DFT results

According to PBE, Mn₂Al in P6/mmm, no. 191 has a magnetic moment of 0.00 μB per atom.

According to r2SCAN, tetragonal TiIr has a magnetic moment of 0.00 μB per atom.

According to optB86b-vdW, HfTa₃Te₆ in Cm, no. 8 has a magnetic moment of 0.00 μB per atom.

According to PBE, NiGa2S4 in P-3m1 has a magnetic moment of 0.00 μB per atom.